crystal & space group & system & functional & remark & result \\
\hline
wurtzite GaN & P63mc & Fe on Ga's site next to Mg on Ga's site, charge -1, Cs symmetry, local vibrational mode: the 3rd highest of 3, in a phonon gap & PBEsol at r2SCAN's lattice & its lab check passed, but had no case like this & vibrational frequency in the harmonic approximation 351 cm-1 \\
theta-Al2O3 & C2/m & interstitial H, charge -1, Cs symmetry, local vibrational mode: the 2nd highest of 3 & r2SCAN & - & vibrational frequency in the harmonic approximation 1808 cm-1; wavenumber ν̃ in the harmonic approximation for ²H on the defect's H site 1298 cm-1 \\
diamond-cubic Ge & Fd-3m & B on Ge's site next to Bi on Ge's site, at the measured lattice, charge 0, C3v symmetry, local vibrational mode: the highest of 2, 2-fold degenerate & PBEsol & - & harmonic mode frequency ω (64-site supercell, Brillouin zone sampled at one point) 538 cm-1 \\
α-cristobalite SiO2(101) with a single-silanol density of 4.9 nm⁻² & - & band of the O-H stretch of weakly hydrogen-bonded OH bonded to Si (the lower in wavenumber of 2 such; one mode per cell) at the reacting site after the step La-O-H* + HfCl4 → La-O-HfCl3* + HCl (earlier: LaCp3 binds at O-H and loses Cp as CpH, then H2O replaces the grafted group's Cp with OH, releasing CpH (twice)), 1.6 nm² cell & r2SCAN+rVV10 & such values missed their lab check in r2SCAN+rVV10; the product may have lower forms & vibrational frequency in the harmonic approximation 3690 cm-1; harmonic frequency with H replaced by D 2687 cm-1 \\
amorphous InGaZnO4 with a surface OH density of 6.9 nm⁻² & - & band of the bend of OH bonded to Ga and Mo (one mode per cell) at the reacting site before the step O-H* + O-MoO2Cl* → (O)2MoO2* + HCl (earlier: MoO2Cl2 binds at O-H and loses Cl as HCl), 1.2 nm² cell & r2SCAN+rVV10 & such values missed their lab check in r2SCAN+rVV10; one small patch, and a learned potential made the glass & vibrational frequency in the harmonic approximation 903 cm-1; harmonic frequency with H replaced by D 693 cm-1 \\
cubic GaP & - & complex formed by tellurium at the phosphorus position and silicon at the gallium position, charge 0, C3v symmetry, local vibrational mode: the 3rd highest of 3, mostly of atoms other than the defect's Si, in a phonon gap & RPBE at r2SCAN's lattice & its lab check passed, but had no case like this & harmonic mode frequency ω (64-site supercell, Brillouin zone sampled at one point) 297 cm-1 \\
4H-SiC & - & complex formed by boron at the carbon position and aluminum at the silicon position, 4H polytype, charge +4, C3v symmetry, local vibrational mode: the highest of 2, mostly of atoms other than the defect's B, 2-fold degenerate, in a phonon gap & r2SCAN & its lab check passed, but had no case like this & vibrational frequency in the harmonic approximation 678 cm-1 \\
tungstenite (WS2) & #194 & complex formed by nitrogen at the sulfur position and nitrogen at the sulfur position, 2H polytype, at the measured lattice, charge 0, Cs symmetry, local vibrational mode: the 2nd highest of 8, shared by the defect's N and N & HSE06 & - & vibrational frequency in the harmonic approximation 623 cm-1 \\
uncovered (111) face of rhodium & - & band of the rock of CH3 bonded to C (mixed with the twist of CH2 bonded to C and Zn; twist of CH2 bonded to C and Rh; the highest in wavenumber of 4 such; 2 modes per cell) at the reacting site after the step ZnEt2 → ZnEt* + Et*, 1.0 nm² cell & r2SCAN+rVV10 & such values missed their lab check in r2SCAN+rVV10; the product may have lower forms & intensity-weighted centroid of the harmonic frequencies 1223 cm-1; harmonic frequency with H replaced by D 965 cm-1 \\
a-Si3N4 surface model with NH2 and NH terminations (areal densities of 4.3 and 4.3 nm⁻², respectively) & - & band of the antisymmetric N-H stretch of hydrogen-bonded NH2 bonded to Si (one mode per cell) at the reacting site after the step N-H* + SiMe3(NMe2) → N-SiMe3* + HNMe2, 1.2 nm² cell & rev-vdW-DF2 & such values missed their lab check in r2SCAN+rVV10; one small patch, and a learned potential made the glass; the product may have lower forms & vibrational frequency in the harmonic approximation 3484 cm-1 \\
uncovered (111) face of iridium & - & band of the rock of CH3 bonded to N (the highest in wavenumber of 3 such; one mode per cell) at the reacting site before the step NMe2* + H* → HNMe2 (earlier: HNMe2 dissociates at a bond to H), 1.0 nm² cell & r2SCAN+rVV10 & such values missed their lab check in r2SCAN+rVV10 & vibrational frequency in the harmonic approximation 1194 cm-1; harmonic frequency with H replaced by D 1049 cm-1 \\
uncovered (110) face of molybdenum & - & band of the bend of CH bonded to two C and two Mo (mixed with the bend of CH bonded to two C and Mo; C-C stretch of CH bonded to two C and Mo; the 3rd highest in wavenumber of 5 such; one mode per cell) at the reacting site after the step C5H5* → C5H4* + H* (earlier: Cp is adsorbed alone), 1.1 nm² cell & PBEsol & such values missed their lab check in r2SCAN+rVV10; the product may have lower forms & vibrational frequency in the harmonic approximation 980 cm-1 \\
hydroxylated m-HfO2(-111) (2.3 terminal OH and 2.3 μ-OH per nm²) & - & band of the torsion of OH bonded to Hf (mixed with the motion of the slab's own bonds; one mode per cell) at the reacting site before the step O-H* + RuCp2 → O-Ru(C5H5)* + CpH, 1.3 nm² cell & rev-vdW-DF2 & such values missed their lab check in r2SCAN+rVV10; less sure, as it couples to atoms that were held & vibrational frequency in the harmonic approximation 536 cm-1 \\
Si(100)-(2×1), with one H on each dimer atom & - & band of the C-C stretch of CH3 bonded to C (mixed with the rock of CH3 bonded to C; the higher in wavenumber of 2 such; one mode per cell) at the reacting site after the step Si-H* + Ru(EtCp)(dmpd) → Si-Ru(EtCp)* + Hdmpd (dmpd = 2,4-dimethylpentadienyl), 1.2 nm² cell & rev-vdW-DF2 & the product may have lower forms & vibrational frequency in the harmonic approximation 1046 cm-1 \\
La2O3(0001) (hexagonal, hydroxylated, 10.0 OH/nm²) & - & band of the O-H stretch of OH bonded to three La (one mode per cell) at the reacting site after the step O-H* + O-HfCl3* → (O)2HfCl2* + HCl (earlier: HfCl4 binds at O-H and loses Cl as HCl), 1.2 nm² cell & rev-vdW-DF2 & such values missed their lab check in r2SCAN+rVV10; one of several forms of this termination; the product may have lower forms & vibrational frequency in the harmonic approximation 3682 cm-1 \\
cubic Y2O3 & #206 & complex formed by a hydrogen interstitial defect and nitrogen at the oxygen position, charge 0, C1 symmetry, local vibrational mode: the 2nd highest of 3, a bend or wag of H across its bond to N & HSE06 at r2SCAN's lattice & - & vibrational frequency in the harmonic approximation 902 cm-1 \\
monoclinic ZrO2 & #14 & complex formed by nitrogen at the oxygen position and calcium at the zirconium position, charge +1, at a 3-fold site of O, C1 symmetry, local vibrational mode: the only one, mainly a stretch of O-N & HSE06 at r2SCAN's lattice & its lab check passed, but had no case like this & vibrational frequency in the harmonic approximation 1538 cm-1 \\
uncovered (0001) face of ruthenium & - & gain peak (mostly the antisymmetric C-H stretch of CH3 bonded to Ga) in the infrared difference spectrum (after less before, reacting groups only, field normal to the surface, 20 cm-1 line width) of the step GaMe3 → GaMe2* + Me*, 1.0 nm² cell & r2SCAN+rVV10 & such values missed their lab check in r2SCAN+rVV10; the product may have lower forms & vibrational frequency in the harmonic approximation 3112 cm-1 \\
AlN(0001), with OH on three in four of the top Al atoms and H2O on the rest & - & band of the torsion of OH2 bonded to Al (mixed with the Al-O stretch of OH bonded to Al; one mode per cell), 1.0 nm² cell & PBEsol & the slab has an unscreened polarization field & vibrational frequency in the harmonic approximation 799 cm-1 \\
CaF2 & #225 & complex formed by interstitial fluorine and oxygen at the fluorine position, charge -1, C3v symmetry, local vibrational mode: the 2nd highest of 3, 2-fold degenerate & PBEsol at r2SCAN's lattice & may lie within the host's longitudinal optical band & vibrational frequency in the harmonic approximation 444 cm-1 \\